DFT results

With DFT-r2SCAN, we obtain for Sm2Lu2BiSb (space group I4mm) an E_form of -0.82 eV atom⁻¹.

Calculations on Cs3RhF6 (space group Fm-3m, cubic) with DFT-r2SCAN yield an E_form of -2.60 eV atom⁻¹.

Calculations on GeI3 (space group R-3) with rev-vdW-DF2 yield a density of 4.49 g cm⁻³ and a decomposition energy (negative if stable) of 33 meV per atom.

Calculations on Ca2YInS4 (space group Cmmm, orthorhombic) with HSEsol yield a computed direct gap E_g^dir of 1.84 eV and a density of 3.59 g cm⁻³.

Calculations on TlLaMnO4 (space group P4/nmm, tetragonal) with DFT-HSE06 yield a Heyd–Scuseria–Ernzerhof (HSE06) energy gap E_g of 0.86 eV.

With DFT-PBE, we obtain for perovskite InCrO3 a G of 85 GPa and an elastic modulus of 221 GPa.

With r2SCAN+rVV10, we obtain for Pb3(CO3)2F2 (space group Cm) a computed E_g of 4.19 eV.

Experimentally, RuTe2 (pyrite, Pa-3) has a density of 9.066 g/cm³. With DFT-PBE, we obtain for marcasite-type RuTe2 (space group Pnnm) a density of 8.41 g cm⁻³, a decomposition energy (negative if stable) of -312 meV per atom and a cohesive energy E_c of 4.18 eV atom⁻¹.

Calculations on Na2ZnTiO4 (space group P1) with DFT-r2SCAN yield a total magnetic moment per atom of 0.00 μ_B/atom.

Calculations on Tl2Cu2ZrTe4 (space group P4_2/mcm, tetragonal) with DFT-r2SCAN yield a total magnetic moment per atom of 0.00 μ_B/atom.

Experiment gives DySI (hexagonal) a density of 5.23 g/cm³ (X-ray density). With DFT-r2SCAN, we obtain for DySI (space group Pmmn, orthorhombic) a density of 4.96 g cm⁻³ and a decomposition energy (negative if stable) of -24 meV per atom.

Calculations on LiMgF3 (space group C2/m) with r2SCAN0 yield an E_form of -3.60 eV atom⁻¹.

With r2SCAN+rVV10, we obtain for Ba2Ca2P2Te (space group R-3m, rhombohedral) a computed E_g of 1.77 eV.

With r2SCAN+rVV10, we obtain for Li2Ti2WOF14 (space group I4_1/a, tetragonal) an E_form of -3.33 eV atom⁻¹.

With DFT-r2SCAN, we obtain for NbVW2 (space group Fm-3m, cubic) a density of 13.59 g cm⁻³, a cohesive energy E_c of 6.77 eV atom⁻¹ and a DOS at E_F of 0.71 per eV per atom.

With r2SCAN+U, we obtain for Li4FeCl6F (space group F-43m) a computed E_g of 2.29 eV.

Experimentally, LaMnO3 (orthorhombic, Pnma) has an ordered moment of 3.7 μB (for Mn, 4.2 K). With r2SCAN+U, we obtain for rhombohedral perovskite lanthanum manganite a largest site-resolved magnetic moment of 3.72 μB, a μ_0M of 0.77 T, an abs(P(E_F)) of 100 % and an energy of the lowest non-ferromagnetic order relative to the ferromagnetic state of 52 meV per magnetic atom.

Calculations on Hf3SiC2 (space group P6_3/mmc, hexagonal) with DFT-r2SCAN yield a density of 11.21 g cm⁻³, a decomposition energy (negative if stable) of 58 meV per atom, a cohesive energy E_c of 7.45 eV atom⁻¹ and a DOS at E_F of 0.27 per eV per atom.

With r2SCAN+U, we obtain for Mg4Fe3O8 (space group Immm, orthorhombic) a total magnetic moment per atom of 0.40 μ_B/atom.

With DFT-r2SCAN, we obtain for TiAlGe (space group Cmcm, orthorhombic) a volume of 15.7 Å3/atom.

With DFT-HSE06, we obtain for LaTiTaO6 (space group C2, monoclinic) a computed direct gap E_g^dir of 5.38 eV.

With DFT-HSE06, we obtain for K2Be5H12 (space group C2, monoclinic) a computed E_g of 3.95 eV.

With DFT-r2SCAN, we obtain for BaSrCaZn3 (space group Amm2, orthorhombic) a computed E_g of 0.00 eV.

With DFT-HSE06, we obtain for BaSrIrH5 (space group Imm2, orthorhombic) a computed direct gap E_g^dir of 1.16 eV.

With DFT-r2SCAN, we obtain for CuRhSe2 (space group R3m, rhombohedral) an incompressibility of 102 GPa.

Calculations on Zr3TiCu2 (space group P4mm) with DFT-r2SCAN yield a density of 6.81 g cm⁻³, a decomposition energy (negative if stable) of 15 meV per atom, a cohesive energy E_c of 5.03 eV atom⁻¹ and a DOS at E_F of 0.54 per eV per atom.

Calculations on K2TlAg3S3 (space group Cmcm, orthorhombic) with r2SCAN+rVV10 yield an E_form of -0.60 eV atom⁻¹.

With DFT-r2SCAN, we obtain for Fe2Co (space group Cmmm, orthorhombic) a total magnetic moment per atom of 2.41 μ_B/atom.

Calculations on iron palladium (FePd) (space group P4/nmm, tetragonal) with DFT-r2SCAN yield a volume of 13.7 Å3/atom.

Calculations on LuAlTeO6 (space group P312) with DFT-HSE06 yield an E_form of -2.42 eV atom⁻¹.

With DFT-PBE, we obtain for KEuSiS4 (space group P2_1, monoclinic) a total magnetic moment per atom of 0.86 μ_B/atom.

With DFT-r2SCAN, we obtain for tricalcium uranate (Ca3UO6) (space group R-3, rhombohedral) a total magnetic moment per atom of 0.00 μ_B/atom.